DFT (PBEsol) run on hexagonal Ba2H3NO6 (#189), uniaxially strained by +2% along [0001], zero transverse strain finished: average nearest-neighbor distance = 1.375 angstrom, shortest Ba–X distance (X in the first shell) = 2.783 angstrom, d_max from Ba to its first coordination shell = 3.060 angstrom
DFT-LDA run on orthorhombic Bi2TiFeO6 (bismuth titanium iron oxide) (#38) finished: magnetization M = 0.4 Bohr magnetons per atom
DFT (PBE) run on tetragonal Pb2HfRuO6 (lead hafnium ruthenium oxide) (#123) finished: volume per atom = 14 Å³ per atom
MACE-MPA-0 (machine-learned potential) run on Tl4GeSnF12 (P-3m1) finished: elastic stiffness coefficient c44 = 6.57 GPa, ν_VRH = 0.363, longitudinal wave speed cL in a polycrystal = 2.341 km s⁻¹, polycrystalline transverse sound velocity = 1.085 km s⁻¹, ΘD (elastic) = 139.4 K